Computed values

formula	space group	case	functional	remark	result
CdMn4S5	No. 166	+1.5% biaxial (0001) strain at constant perpendicular cell length	DFT (PBEsol)	doubtful	E_strain 3.697 meV atom⁻¹
Mg4VN4	No. 215	biaxial ε∥ = +2.4%, (110) plane	PET-OMat-S (machine-learned potential)	-	E_strain 10.93 meV atom⁻¹; mean in-plane stress (negative in compression) 5.743 GPa